At the r²SCAN+rVV10 level, a wurtzite Al0.67Sc0.33N(0001) film sandwiched between two Al(111) electrodes under short-circuit boundary conditions (8 cation planes thick, ordered alloy with zigzag chains of the rarer cation, fcc Al strained to fit the film, abrupt single-domain model, at the interface that the polarization points toward) (remark: not checked against measurements; an electrode reconstructed) shows a vertical distance between the outermost film cations and the electrode's surface plane of 2.69 Å, an intralayer buckling of the electrode's 1st layer of 0.09 Å, a total Bader charge in the interface-side half of the electrode slab of -2.96 e/nm², a mean N Bader charge (outermost N sites of the film) of -2.24 e and a height of the film's outermost N atom relative to its last cation plane of -0.52 Å.
According to r²SCAN+rVV10, a wurtzite ZnO(0001) film sandwiched between two Au(111) electrodes under short-circuit boundary conditions (8 cation planes thick, fcc Au strained to fit the film, abrupt single-domain model, at the interface that the polarization points toward) (remark: not checked against measurements; an electrode reconstructed) has a vertical distance between the outermost film cations and the electrode's surface plane of 2.38 Å, an intralayer buckling of the electrode's 1st layer of 0.13 Å, a total Bader charge in the interface-side half of the electrode slab of -2.36 e/nm², a mean O Bader charge (outermost O sites of the film) of -1.25 e and a height of the film's outermost O atom relative to its last cation plane of -0.66 Å.
According to r²SCAN+rVV10, (0001)-oriented wurtzite Ga0.67Sc0.33N between short-circuited nitrogen-terminated NbN(111) electrodes (t = 8 cation layers, cation-ordered alloy (minority species in zigzag chains), NbN (B1) strained to lattice-match the film, abrupt monodomain model, P directed away from this interface) (remark: not checked against measurements; the electrode is strained by up to 6.2%; an electrode reconstructed) has a vertical distance between the outermost film cations and the electrode's surface plane of 2.94 Å, an intralayer buckling of the electrode's 1st layer of 0.24 Å, a total Bader charge in the interface-side half of the electrode slab of 1.40 e/nm², a mean N Bader charge (outermost N sites of the film) of -1.62 e and a height of the film's outermost N atom relative to its last cation plane of 0.72 Å.
At the r²SCAN+rVV10 level, the V/o-ZrO2/V stack in short circuit ((001)-oriented Pca2_1 film, (110)-oriented metal) (8 cation planes thick, bcc V strained to fit the film, abrupt single-domain model, polarization counted from cubic fluorite, at the interface that the polarization points away from) (remark: not checked against measurements) shows a vertical distance between the outermost film cations and the electrode's surface plane of 2.70 Å, an intralayer buckling of the electrode's 1st layer of 0.28 Å, a total Bader charge in the interface-side half of the electrode slab of 4.64 e/nm², a mean O Bader charge (outermost O sites of the film) of -1.36 e and a height of the film's outermost O atom relative to its last cation plane of 1.44 Å.
According to r²SCAN+rVV10, a P4mm PbTiO3(001) ferroelectric capacitor with RuO2-terminated SrRuO3(001) top and bottom electrodes in short circuit (17 cation planes thick, ending in PbO, cubic perovskite SrRuO3 strained to fit the film, abrupt single-domain model, at the interface that the polarization points away from) (remark: not checked against measurements) has a vertical distance between the outermost film cations and the electrode's surface plane of 2.33 Å, an intralayer buckling of the electrode's 1st layer of 0.12 Å, a total Bader charge in the interface-side half of the electrode slab of 0.15 e/nm², a mean O Bader charge (outermost O sites of the film) of -1.09 e and a height of the film's outermost O atom relative to its last cation plane of 0.31 Å.
According to r²SCAN+rVV10, a metal-ferroelectric-metal stack of (111)-oriented Pca2_1 Hf0.5Zr0.5O2 and Al(111) electrodes at zero bias (6 cation planes thick, ordered alloy, fcc Al strained to fit the film, abrupt single-domain model, polarization counted from cubic fluorite, at the interface that the polarization points toward) (remark: not checked against measurements) has a vertical distance between the outermost film cations and the electrode's surface plane of 2.84 Å, an intralayer buckling of the electrode's 1st layer of 0.58 Å, a total Bader charge in the interface-side half of the electrode slab of 1.57 e/nm², a mean O Bader charge (outermost O sites of the film) of -1.46 e and a height of the film's outermost O atom relative to its last cation plane of 0.88 Å.
According to r²SCAN+rVV10, a ferroelectric Pca2_1 HfO2(001) film sandwiched between W-terminated WN(0001) electrodes under short-circuit conditions (8 cation planes thick, NiAs-type WN strained to fit the film, abrupt single-domain model, polarization counted from cubic fluorite, at the interface that the polarization points toward) (remark: not checked against measurements; the electrode is strained by up to 6.7%) has a vertical distance between the outermost film cations and the electrode's surface plane of 2.55 Å, an intralayer buckling of the electrode's 1st layer of 0.28 Å, a total Bader charge in the interface-side half of the electrode slab of -0.29 e/nm², a mean O Bader charge (outermost O sites of the film) of -1.25 e and a height of the film's outermost O atom relative to its last cation plane of 0.65 Å.
According to r²SCAN+rVV10, a P4mm KNbO3(001) ferroelectric capacitor with LaO-terminated LaNiO3(001) top and bottom electrodes in short circuit (17 cation planes thick, ending in NbO2, cubic perovskite LaNiO3 strained to fit the film, abrupt single-domain model, at the interface that the polarization points away from) (remark: not checked against measurements) has a vertical distance between the outermost film cations and the electrode's surface plane of 2.14 Å, an intralayer buckling of the electrode's 1st layer of 0.26 Å, a total Bader charge in the interface-side half of the electrode slab of 0.89 e/nm², a mean O Bader charge (outermost O sites of the film) of -1.30 e and a height of the film's outermost O atom relative to its last cation plane of 0.19 Å.
According to r²SCAN+rVV10, a shorted capacitor of wurtzite AlN (0001) between N-ended NbN(111) electrodes (8 cation planes thick, rock-salt NbN strained to fit the film, abrupt single-domain model, at the interface that the polarization points toward) (remark: not checked against measurements; an electrode reconstructed) has a vertical distance between the outermost film cations and the electrode's surface plane of 1.90 Å, an intralayer buckling of the electrode's 1st layer of 0.00 Å, a total Bader charge in the interface-side half of the electrode slab of -6.47 e/nm², a mean N Bader charge (outermost N sites of the film) of -2.39 e and a height of the film's outermost N atom relative to its last cation plane of -0.56 Å.
At the r²SCAN+rVV10 level, (0001)-oriented wurtzite AlN between short-circuited (110)-oriented RhAl electrodes (8 cation planes thick, CsCl-type RhAl strained to fit the film, abrupt single-domain model, at the interface that the polarization points toward) (remark: not checked against measurements; the electrode is strained by up to 6.4%) shows a vertical distance between the outermost film cations and the electrode's surface plane of 2.49 Å, an intralayer buckling of the electrode's 1st layer of 0.19 Å, a total Bader charge in the interface-side half of the electrode slab of -4.52 e/nm², a mean N Bader charge (outermost N sites of the film) of -2.40 e and a height of the film's outermost N atom relative to its last cation plane of -0.56 Å.
At the r²SCAN+rVV10 level, a shorted capacitor of wurtzite Al0.67Sc0.33N (0001) between SrO-ended SrRuO3(001) electrodes (8 cation planes thick, ordered alloy with zigzag chains of the rarer cation, cubic perovskite SrRuO3 strained to fit the film, abrupt single-domain model, polarity named as it started, at the interface that the polarization points toward) (remark: not checked against measurements; the electrode is strained by up to 6.2%; the film didn't stay uniform, so its phase and any polarization are only the starting ones; an electrode reconstructed) shows a vertical distance between the outermost film cations and the electrode's surface plane of 2.43 Å, an intralayer buckling of the electrode's 1st layer of 0.86 Å, a total Bader charge in the interface-side half of the electrode slab of -2.82 e/nm², a mean N Bader charge (outermost N sites of the film) of -2.23 e and a height of the film's outermost N atom relative to its last cation plane of 0.09 Å.
At the r²SCAN+rVV10 level, a P4mm PbZr0.5Ti0.5O3(001) ferroelectric capacitor with SrO-terminated SrMoO3(001) top and bottom electrodes in short circuit (17 cation planes thick, ending in (Zr,Ti)O2, ordered alloy, cubic perovskite SrMoO3 strained to fit the film, abrupt single-domain model, at the interface that the polarization points toward) (remark: not checked against measurements) shows a vertical distance between the outermost film cations and the electrode's surface plane of 2.05 Å, an intralayer buckling of the electrode's 1st layer of 0.31 Å, a total Bader charge in the interface-side half of the electrode slab of -0.25 e/nm², a mean O Bader charge (outermost O sites of the film) of -1.33 e and a height of the film's outermost O atom relative to its last cation plane of -0.17 Å.